TiPtSe₂Te₂ (space group Pm), 2D slab, layer number N = 1
functional: rev-vdW-DF2
remark: doubtful
workfunction: 5.10 eV

Ag, (0001) film, about 7 Å thick, with Au for the outermost Ag
functional: GGA-PBEsol
workfunction: 5.00 eV

VSnSSe₃ (space group Cm), 2D slab, 2-layer-thick film
functional: GGA-PBE
remark: doubtful
workfunction: 5.57 eV

CoNiGeSi (space group Pmm2), (110) surface, 6.7 Å film
functional: r²SCAN
workfunction: 4.75 eV

In₃Sn(010) surface (space group Cm), 5.5 Å thick
functional: GGA-PBEsol
workfunction: 4.19 eV

B2 ScRh(110) surface (space group Pm3̄m), 6.8 Å thick
functional: SCAN
remark: doubtful
workfunction: 4.11 eV

Ta₂WMo₃(010) surface (space group Amm2), 4.6 Å thick
functional: GGA-PBE
workfunction: 4.55 eV

L12 ZrIr₃(111) surface (space group Pm3̄m), 9.2 Å thick
functional: r²SCAN
workfunction: 4.74 eV